| Crystal | Case | Functional | Remark | Enthalpy change from the free reactants at 298 K [kJ mol⁻¹] |
|---|---|---|---|---|
| an intermediate of the gas-phase ligand exchange ScCp2Cl + AlH3 → ScHCpCl + AlH2Cp | singlet, with both the old and the new bonds | ωB97M-V//ωB97X-D3(BJ) | not checked against measurements | -74.5 |
| product-side complex on the gas-phase ligand-exchange pathway from WHBr<sub>4</sub> + AlH<sub>3</sub> to WH<sub>2</sub>Br<sub>3</sub> + AlH<sub>2</sub>Br | multiplicity = 2 | PBE0-D3(BJ)//ωB97X-D3(BJ) (ωB97X-V for some structures) | not checked against measurements; strong spin-orbit coupling is left out | -225.0 |
| the reactant complex of the gas-phase protolysis NbCl2F3 + HCl → NbCl3F2 + HF | singlet | PBE0-D3(BJ)//ωB97X-D3(BJ) | not checked against measurements | -15.4 |
| intermediate of the gas-phase ligand exchange Zr(N(CH3)2)4 + AlH3 → ZrH(N(CH3)2)3 + AlH2(N(CH3)2) | spin singlet, original and newly formed bonds coexisting | ωB97M-V//ωB97X-D3(BJ) | not checked against measurements | -166.7 |
| encounter complex of Ta(CH<sub>3</sub>)<sub>3</sub>Cl<sub>2</sub> and CH<sub>3</sub>C(O)OH in the gas-phase protolysis yielding Ta(CH<sub>3</sub>C(O)O)(CH<sub>3</sub>)<sub>2</sub>Cl<sub>2</sub> and CH<sub>4</sub> | spin singlet | PBE0-D3(BJ)//ωB97X-D3(BJ) | not checked against measurements | -38.3 |
| reactant complex of the gas-phase reaction MoH2Cp2 + Si(NH2)(OSiH3)3 → MoH2(NH2)Cp + Si(OSiH3)3(cyclo[CHCHCHCHCH]) | singlet; second reactant: a molecular model of an amino group on oxide; surface modeled: silicon oxynitride | r²SCAN-D4//ωB97X-D3(BJ) | not checked against measurements | -33.1 |
| product complex for the gas-phase abstraction reaction Ga(C<sub>2</sub>H<sub>5</sub>)<sub>3</sub> + O → Ga(C<sub>2</sub>H<sub>4</sub>)(C<sub>2</sub>H<sub>5</sub>)<sub>2</sub> + OH | total spin 1 | PBE0-D3(BJ)//ωB97X-D3(BJ) | not checked against measurements | -228.4 |
| exit-channel complex of the protolysis Ta(CH<sub>3</sub>O)<sub>5</sub>(g) + HI(g) → Ta(CH<sub>3</sub>O)<sub>4</sub>I(g) + CH<sub>3</sub>OH(g) | spin singlet | ωB97M-V//ωB97X-D3(BJ) | not checked against measurements | -95.0 |